First-principles data

DFT-PBEsol run on TaP2BiO10 (space group Cm, monoclinic), at a pressure of 8 GPa (remark: doubtful: it relaxed to a cell whose proportions differ from the given one's by over 8%) finished: average volume per atom = 10.9 Å³/atom
DFT-PBEsol run on BaAgPTe4 (space group I-4, tetragonal) (remark: doubtful: it relaxed to a cell whose proportions differ from the given one's by over 8%) finished: average volume per atom = 37.1 Å³/atom